Within transition-state theory with Eckart tunneling on PW6B95-D3(BJ)//ωB97X-D3(BJ), the gas-phase addition MoO2I2 + SiH2Cl2 → MoO(SiH2ClO)ClI2 (remark: not checked against measurements; may be far slower at low pressure) is found to have a decadic logarithm of the reaction rate constant in cm³ per molecule per second at 100 °C in the high-pressure limit of -24.3, a decadic logarithm of the reaction rate constant in cm³ per molecule per second at 200 °C in the high-pressure limit of -22.4, a decadic logarithm of the reaction rate constant in cm³ per molecule per second at 300 °C in the high-pressure limit of -21.2 and a decadic logarithm of the reaction rate constant in cm³ per molecule per second at 400 °C in the high-pressure limit of -20.3.

Within transition-state theory with Eckart tunneling on PBE0-D3(BJ)//ωB97X-D3(BJ), the gas-phase reaction Al(CH3CH(CH3)O)(CH3)2 + B(OH)(OSiH3)2 → Al(OB(OSiH3)2)(CH3CH(CH3)O)(CH3) + CH4 (second reactant: a molecular model of boron's hydroxyl; surface modeled: silica) (remark: not checked against measurements; overstated, as the saddle lies below the reactants) is found to have a decadic logarithm of the reaction rate constant in cm³ per molecule per second at 100 °C in the high-pressure limit of -15.2, a decadic logarithm of the reaction rate constant in cm³ per molecule per second at 200 °C in the high-pressure limit of -15.6, a decadic logarithm of the reaction rate constant in cm³ per molecule per second at 300 °C in the high-pressure limit of -15.9 and a decadic logarithm of the reaction rate constant in cm³ per molecule per second at 400 °C in the high-pressure limit of -16.0.

the gas-phase oxidative addition of H₂ to Pt(CH₂CHCH₂)₂ to form PtH₂(CH₂CHCH₂)₂ was studied in transition-state theory with Eckart tunneling on PBE0-D3(BJ)//ωB97X-D3(BJ) (remark: the same calculation in ωB97M-V missed its lab check on rates; may be far slower at low pressure), where its decadic logarithm of the reaction rate constant in cm³ per molecule per second at 100 °C in the high-pressure limit equals -22.1, its decadic logarithm of the reaction rate constant in cm³ per molecule per second at 200 °C in the high-pressure limit equals -19.9, its decadic logarithm of the reaction rate constant in cm³ per molecule per second at 300 °C in the high-pressure limit equals -18.5 and its decadic logarithm of the reaction rate constant in cm³ per molecule per second at 400 °C in the high-pressure limit equals -17.5.

the gas-phase protolysis Ir(EtCp)(chd) + N2H4 → Ir(NH2NH)(chd) + EtCpH (EtCpH: 1-ethylcyclopentadiene, chd: 1,3-cyclohexadiene) was studied in transition-state theory with Eckart tunneling on PW6B95-D3(BJ)//ωB97X-D3(BJ) (remark: the same calculation in ωB97M-V missed its lab check on rates), where its decadic logarithm of the reaction rate constant in cm³ per molecule per second at 100 °C in the high-pressure limit equals -37.4, its decadic logarithm of the reaction rate constant in cm³ per molecule per second at 200 °C in the high-pressure limit equals -32.5, its decadic logarithm of the reaction rate constant in cm³ per molecule per second at 300 °C in the high-pressure limit equals -29.3 and its decadic logarithm of the reaction rate constant in cm³ per molecule per second at 400 °C in the high-pressure limit equals -27.1.

the gas-phase reaction MoOF4 + Si(OH)(NH2)3 → MoO(OSi(NH2)3)F3 + HF (second reactant: a molecular model of a silanol on nitride; surface modeled: silicon nitride) was studied in transition-state theory with Eckart tunneling on PBE0-D3(BJ)//ωB97X-D3(BJ) (remark: not checked against measurements), where its decadic logarithm of the reaction rate constant in cm³ per molecule per second at 100 °C in the high-pressure limit equals -15.0, its decadic logarithm of the reaction rate constant in cm³ per molecule per second at 200 °C in the high-pressure limit equals -15.1, its decadic logarithm of the reaction rate constant in cm³ per molecule per second at 300 °C in the high-pressure limit equals -15.2 and its decadic logarithm of the reaction rate constant in cm³ per molecule per second at 400 °C in the high-pressure limit equals -15.2.

the gas-phase protolysis SiH3N(CH3)2 + HI → SiH3I + HN(CH3)2 was studied in transition-state theory with Eckart tunneling on r2SCAN-D4//ωB97X-D3(BJ) (remark: the same calculation in ωB97M-V missed its lab check on rates; overstated, as the saddle lies below the reactants), where its decadic logarithm of the reaction rate constant in cm³ per molecule per second at 100 °C in the high-pressure limit equals -11.0, its decadic logarithm of the reaction rate constant in cm³ per molecule per second at 200 °C in the high-pressure limit equals -11.6, its decadic logarithm of the reaction rate constant in cm³ per molecule per second at 300 °C in the high-pressure limit equals -12.0 and its decadic logarithm of the reaction rate constant in cm³ per molecule per second at 400 °C in the high-pressure limit equals -12.3.

the gas-phase reaction MoOCl4 + Si(OH)(OSiH3)3 → Mo(OSi(OSiH3)3)(OH)Cl4 (second reactant: a molecular model of a lone silanol; surface modeled: silica) was studied in transition-state theory with Eckart tunneling on PBE0-D3(BJ)//ωB97X-D3(BJ) (ωB97X-V for some structures) (remark: not checked against measurements), where its decadic logarithm of the reaction rate constant in cm³ per molecule per second at 100 °C in the high-pressure limit equals -27.7, its decadic logarithm of the reaction rate constant in cm³ per molecule per second at 200 °C in the high-pressure limit equals -25.4, its decadic logarithm of the reaction rate constant in cm³ per molecule per second at 300 °C in the high-pressure limit equals -23.9 and its decadic logarithm of the reaction rate constant in cm³ per molecule per second at 400 °C in the high-pressure limit equals -22.9.

the gas-phase reaction Si(CH3)3(N(CH3)2) + cyclo[OSiH2OSiH2] → Si(CH3)3(OSiH2OSiH2N(CH3)2) (second reactant: a molecular model of a siloxane ring of two Si; surface modeled: silica) was studied in transition-state theory with Eckart tunneling on ωB97M-V//ωB97X-D3(BJ) (remark: not checked against measurements; overstated, as the saddle lies below the reactants), where its decadic logarithm of the reaction rate constant in cm³ per molecule per second at 100 °C in the high-pressure limit equals -17.5, its decadic logarithm of the reaction rate constant in cm³ per molecule per second at 200 °C in the high-pressure limit equals -17.3, its decadic logarithm of the reaction rate constant in cm³ per molecule per second at 300 °C in the high-pressure limit equals -17.1 and its decadic logarithm of the reaction rate constant in cm³ per molecule per second at 400 °C in the high-pressure limit equals -16.9.

the gas-phase conversion of SiHCl₃ to SiCl₃OCHO via protonolysis by HCOOH with release of H₂ was studied in transition-state theory with Eckart tunneling on PBE0-D3(BJ)//ωB97X-D3(BJ) (remark: the same calculation in ωB97M-V missed its lab check on rates), where its decadic logarithm of the reaction rate constant in cm³ per molecule per second at 100 °C in the high-pressure limit equals -26.6, its decadic logarithm of the reaction rate constant in cm³ per molecule per second at 200 °C in the high-pressure limit equals -24.1, its decadic logarithm of the reaction rate constant in cm³ per molecule per second at 300 °C in the high-pressure limit equals -22.4 and its decadic logarithm of the reaction rate constant in cm³ per molecule per second at 400 °C in the high-pressure limit equals -21.1.

the bimolecular gas-phase abstraction step SiH₃ + SiH₂I₂ → SiH₃I + SiH₂I was studied in transition-state theory with Eckart tunneling on PBE0-D3(BJ)//ωB97X-D3(BJ), where its decadic logarithm of the reaction rate constant in cm³ per molecule per second at 100 °C in the high-pressure limit equals -15.0, its decadic logarithm of the reaction rate constant in cm³ per molecule per second at 200 °C in the high-pressure limit equals -14.7, its decadic logarithm of the reaction rate constant in cm³ per molecule per second at 300 °C in the high-pressure limit equals -14.5 and its decadic logarithm of the reaction rate constant in cm³ per molecule per second at 400 °C in the high-pressure limit equals -14.3.

the gas-phase reaction HfCl4 + SiH3NHSiH3 → Hf(N(SiH3)2)Cl3 + HCl (second reactant: a molecular model of an imide bridge; surface modeled: silicon nitride) was studied in transition-state theory with Eckart tunneling on PW6B95-D3(BJ)//ωB97X-D3(BJ) (remark: not checked against measurements; another of the model's groups binds in the highest saddle, which may lie too low), where its decadic logarithm of the reaction rate constant in cm³ per molecule per second at 100 °C in the high-pressure limit equals -23.7, its decadic logarithm of the reaction rate constant in cm³ per molecule per second at 200 °C in the high-pressure limit equals -21.9, its decadic logarithm of the reaction rate constant in cm³ per molecule per second at 300 °C in the high-pressure limit equals -20.6 and its decadic logarithm of the reaction rate constant in cm³ per molecule per second at 400 °C in the high-pressure limit equals -19.7.

Within transition-state theory with Eckart tunneling on r2SCAN-D4//ωB97X-D3(BJ), the gas-phase reaction HF + Si(NH2)3 → H + SiF(NH2)3 (second reactant: a molecular model of a K centre, which is a threefold Si with an unpaired electron; surface modeled: silicon nitride) (remark: not checked against measurements) is found to have a decadic logarithm of the reaction rate constant in cm³ per molecule per second at 100 °C in the high-pressure limit of -16.3, a decadic logarithm of the reaction rate constant in cm³ per molecule per second at 200 °C in the high-pressure limit of -15.7, a decadic logarithm of the reaction rate constant in cm³ per molecule per second at 300 °C in the high-pressure limit of -15.3 and a decadic logarithm of the reaction rate constant in cm³ per molecule per second at 400 °C in the high-pressure limit of -14.9.